DFT results

| Crystal | System | Method | Remark | Isotropic ¹³C hyperfine coupling a [MHz] | Axial ¹³C hyperfine coupling b (A∥ = a + 2b) [MHz] |
|---|---|---|---|---|---|
| 4H-carborundum | C–H defect pair (C(i)–H(i)), 4H polytype, charge 0, spin 1/2, about Cs symmetry, nucleus: C with 4 Si at 1.85 to 1.91 Å, 2.75 Å from the atom with the most spin, mean of 2 alike | r2SCAN on HSE06 geometries | in a test radical the isotropic part was over 25% off the all-electron value | 31.2 | 3.04 |